Computed values

G0W0@ωB97X-D3(BJ)//ωB97X-D3(BJ) run on gaseous BrF5, name: bromine pentafluoride finished: IE of occupied level 1, numbered from the top with degenerate levels merged = 13.6 eV, IE of occupied level 2, numbered from the top with degenerate levels merged = 15.2 eV, IE of occupied level 3, numbered from the top with degenerate levels merged = 15.6 eV, IE of occupied level 4, numbered from the top with degenerate levels merged = 16.0 eV, IE of occupied level 5, numbered from the top with degenerate levels merged = 16.5 eV, IE of occupied level 6, numbered from the top with degenerate levels merged = 17.8 eV
RPBE on r2SCAN geometries run on Ru2Al3 in I4/mmm, Mn migration by the vacancy mechanism, on Al's site, paired with a vacancy of Al (remark: not checked against measurements; an upper bound; activation energies built on it missed their lab check) finished: activation energy for migration within the (001) plane = 0.75 eV, upper bound on the migration barrier for three-dimensional diffusion = 3.11 eV, peak energy of the highest impurity–vacancy exchange step, measured from the most strongly bound impurity–vacancy pair = 0.48 eV
r²SCAN run on RhAl in Pm-3m, Mo migration by the vacancy mechanism, on Al's site, paired with a vacancy of Al finished: net Bader charge of the Mo atom in the transition state = 0.92 e, m_Mo at the TS = 1.39 μ_B, relaxation volume at the saddle point = 6.0 Å3, nearest molybdenum-rhodium distance at the transition state = 2.34 Å
PBEsol at r2SCAN's lattice run on alpha-quartz germanium dioxide in P3121, #152, complex of a N substitutional on O and a N substitutional on O, charge +1, C1 symmetry, local vibrational mode: the 2nd highest of 5, in a phonon gap (remark: its lab check passed, but had no case like this) finished: harmonic frequency = 780 cm⁻¹
r2SCAN+rVV10 run on otherwise clean GaAs(001)-β2(2×4), reaction SiH3* → SiH2* + H* (decomposition of an adsorbed fragment; the group's H moves to a surface As atom that is three or more bonds from its site, and its Si atom bonds to a surface Ga atom that is two bonds from its site) at a threefold atom at the trench's edge and the dimer atom that it bears (Ga-SiH3 and As-H), 2.55 nm² cell (remark: this method missed its lab check on barriers) finished: forward activation energy = 1.73 eV, reverse reaction barrier = 0.83 eV
r²SCAN run on a-InZnO (In:Zn = 1:3), metal atom (of those within 4 Å) whose 1s level changes most at interstitial H (charge +1) (remark: such values missed their lab check, which had only other elements; a learned potential made the glass; some sites include a lasting rearrangement of the glass) finished: mean absolute nuclear quadrupole coupling constant C_Q of indium-115 across 6 sites where that atom is indium = 203 MHz, ¹¹⁵In quadrupole coupling e²qQ/h (C_Q), smallest magnitude among 6 sites occupied by In = 33 MHz, maximum magnitude of the ¹¹⁵In quadrupolar coupling constant C_Q over 6 In sites = 293 MHz, standard deviation (1σ) of the magnitude of the ¹¹⁵In quadrupolar coupling constant C_Q over 6 In sites = 92 MHz, mean abs(C_Q) of ¹¹⁵In bonded to 5 O (3 sites) = 229 MHz, mean abs(C_Q) of ¹¹⁵In bonded to 6 O (3 sites) = 177 MHz
r²SCAN run on a-GaZnO (Ga:Zn = 1:1), O atom (bonded to 2 Ga and 2 Zn; 2.97 Å from the defect) at interstitial H (charge -1; as a hydroxyl; nearest metals Zn at 2.4 Å, Zn at 2.5 Å, Ga at 2.6 Å, Ga at 2.7 Å and Zn at 2.7 Å) (remark: not checked against measurements; a learned potential made the glass; metals trap two of the electrons; includes a lasting rearrangement of the glass; without the cell's charged background, about 0.2 eV higher per unit of positive charge; with the core hole its sign may differ) finished: initial-state O 1s core-level binding energy shift relative to the O average in the defect-free film = -0.36 eV, initial-state chemical shift of the O 1s XPS binding energy from the same atom's defect-free value = -0.01 eV
RPBE on r2SCAN geometries run on W2C in P-31m, Pd migration by the vacancy mechanism, on W's site, paired with a vacancy of W, rich limits set by the pure elements or spontaneous vacancies, ignoring other compounds (remark: the same calculation in r2SCAN missed its lab check; diffusion in real samples may be far faster) finished: W-rich activation energy for diffusion via equilibrium vacancies = 4.11 eV, C-rich activation energy for diffusion via equilibrium vacancies = 4.06 eV
PBEsol + spin-orbit coupling + Landauer transport run on H at the Σ3 (111)[1-10] symmetric tilt grain boundary in bcc W, interstitial, 5.75 solute atoms per nm² (remark: the same calculation in r2SCAN missed its lab check on pure metals' clean boundaries; may not be converged) finished: additional specific resistance due to the solute = 0.030 fΩ m², RA product = 1.48 fΩ m², average reflection probability R = 53.9 %, G/A (Landauer) = 0.3650 ×10¹⁵ S/m²
rev-vdW-DF2 run on MoOCl4* → MoCl4* + O* on Mo(321) already carrying 7.2 × 10¹⁴ CH3/cm², slab cell with a surface area of 1.11 nm² (remark: this method missed its lab check on clean surfaces' barriers; the barrier may be too high, as the path starts above the reactants' lowest state; the layer rearranges into a higher form than its reference, and a lower one may exist; the search may have missed a lower arrangement of the layer; any barrier to entering the layer is left out) finished: E_TS relative to the gas-phase reactant = -1.80 eV
r²SCAN run on wurtzite ZnO in P63mc, Pb on Zn's site, net spin 0 μB at charge +2 and 1 μB at charge +1 (remark: this method missed its lab check) finished: E(+2/+1) - E_VBM = 0.14 eV, E_CBM - E(+2/+1) = 1.12 eV
HISS run on regular Si–O bond near the interface of orthorhombic-phase Hf0.5Zr0.5O2(100) on amorphous SiO2, 0.6 Å into the amorphous SiO2 from interface 1, total charge 0, reaction: among the atoms of Si-O + NH3, a step that breaks Hf-O, Hf-O and N-H and forms Hf-O and O-H (remark: one path at one site in one model; a more direct path may be much lower; not checked against measurements) finished: activation energy of the forward reaction = 2.77 eV, activation energy of the reverse reaction = 0.26 eV
GGA-PBEsol run on Ti impurity at the Σ5 (210)[001] symmetric tilt grain boundary in face-centered cubic Al, areal solute density 1/0.89 nm⁻² (remark: the same calculation in r2SCAN missed its lab check; may depend on the cell's size) finished: E_seg at the most favorable segregation site, relative to a substitutional site in bulk Al (negative if bound) = -0.13 eV
HSE06 on r2SCAN geometries run on amorphous In-Zn oxide (In:Zn = 5:1), O atom (bonded to 3 In and 1 Zn; 2.98 Å from the defect) at an O vacancy holding two H (charge 0; as two H on metals; the missing O was bonded to 3 In; nearest metals In at 2.0 Å, In at 2.1 Å, In at 2.2 Å, In at 3.3 Å and Zn at 3.3 Å) (remark: such values missed their lab check; a learned potential made the glass) finished: ¹⁷O quadrupolar coupling constant C_Q = -1.99 MHz
r²SCAN run on amorphous form of InGaZnO4, Ga atom (with a share of the trapped electrons; neighbours O at 1.85, 1.88 and 1.95 Å; nearest metal Zn at 2.50 Å; 1.69 Å from the defect) at an O vacancy with one H 2.2 Å away (charge -1; as H on metal; the missing O was bonded to 1 Ga and 2 Zn; the metals nearest to the vacant site are Zn at 1.6 Å, Ga at 1.7 Å, Zn at 1.7 Å, Zn at 2.7 Å and Zn at 3.3 Å) (remark: a learned potential made the glass; it may ionize in a larger cell; metals trap two of the electrons, and in HSE06 such forms are almost never as stable as charge +1) finished: number of s electrons gained within the atom's sphere on introducing the defect = 0.10
HSE06 on r2SCAN+rVV10 geometries run on SnSSe (Se-Sn-S upward) on SnSe2, AbC AcB stacked heterobilayer, atomic planes listed from the bottom, A/B/C for anions, layers strained to share one in-plane unit cell (remark: not checked against measurements) finished: E_v relative to the top-surface vacuum level (maximum at k = 0.24 × ΓM from Γ) = -6.732 eV, fraction of the VBM state localized on layer 1 from the bottom = 96 %, fraction of the VBM state localized on layer 2 from the bottom = 4 %, E_CBM at M w.r.t. the vacuum above the top surface = -5.348 eV, layer-projected weight of the conduction band minimum (CBM) on layer 1 from the bottom = 58 %, layer-projected weight of the conduction band minimum (CBM) on layer 2 from the bottom = 42 %